Crystal & Space group & Method & Remark & Net magnetic moment [μB per atom] \\
\hline
KMoF4 & P4/mbm & PBE & - & 0.0 \\
Be11C4N2 & P-4m2 & r2SCAN+rVV10 & - & 0.0 \\
Gd2Mo2C3 & C2/m & r²SCAN & - & 0.0 \\
LiClO3 & Pmn21 & r²SCAN & - & 0.0 \\
Li2B2S5 & Cmcm & PBEsol & - & 0.0 \\
GdCl2 & P-3m1 & r2SCAN+rVV10 & - & 0.0 \\
Sc3Ni3In4 & Im-3m & r²SCAN & - & 0.0 \\
Zr2FeB3 & P63/mmc & r²SCAN & the magnetic order is undecided & 0.3 \\
Pd2ZrS4 & I41/a & r²SCAN & - & 0.0 \\
Ba3Ti2Tc2O11 & C2/m & r2SCAN+U & - & 0.0 \\
PtO2 & I41/amd & HSE06+D3 & - & 0.0 \\
LiMnRuBr6 & P-31c & r2SCAN+U+rVV10 & - & 0.0 \\
Rb2BaVI6 & P21/c & PBE & - & 0.0 \\
CsMnTe2 & I-4m2 & PBE & - & 1.0 \\
Li3MnH6 & P21/c & r²SCAN & - & 0.2 \\
RbNbO3 & P4/mbm & r2SCAN+rVV10 & - & 0.0 \\